First-principles data

PBE gives W3FeNi2B [Fd-3m] a largest spin moment on one atom of 1.590 μB. revPBE gives FeMnO2 [C2/m] a largest spin moment on one atom of 4.400 μB. LDA predicts that NdOF [R-3m] (on the lattice of GdOF) has a largest spin moment on one atom of 2.972 μB. PBE+U predicts that RbV4O8 [Cm] has a largest spin moment on one atom of 1.850 μB. PBE+U predicts that V3MnO4F4 [Ama2] has a largest spin moment on one atom of 4.130 μB. PBE+U gives Ba2YFe4O8 [Cmmm] a largest spin moment on one atom of 4.040 μB. AM05 predicts that CaFe2O4 [I41/amd] has a largest spin moment on one atom of 3.447 μB. Experimentally, CaFe2O4 (Pnma) has an ordered moment of 4 μB (for Fe, 4.2 K). HSE03 gives SrCeAlO4 [I4mm] a largest spin moment on one atom of 0.896 μB. PBEsol predicts that RbDyPdO3 [Imm2] has a largest spin moment on one atom of 4.786 μB, a density of states within about 0.2 eV of the Fermi level of 1.239 states/eV per atom and a spin polarisation near the Fermi level of -99.34 %. PBE predicts that Cu2CoSnSe4 [C2] (+3% biaxial strain in the (001) plane) has a largest spin moment on one atom of 2.078 μB, an energy relative to the unstrained cell of 12.64 meV/atom and a mean in-plane stress, positive in tension of 2.862 GPa. PBEsol predicts that cubic MnZrF6 [Fm-3m] has a largest spin moment on one atom of 4.571 μB. LDA gives an ultrathin sheet of MoSTe (on the lattice of HfSTe) a largest spin moment on one atom of 0.000 μB.